First-principles data

r2SCAN meta-GGA predicts that ordered PbSi<sub>0.5</sub>Ge<sub>1.5</sub> (P3m1, no. 156) has an enthalpy of formation of 0.21 eV per atom.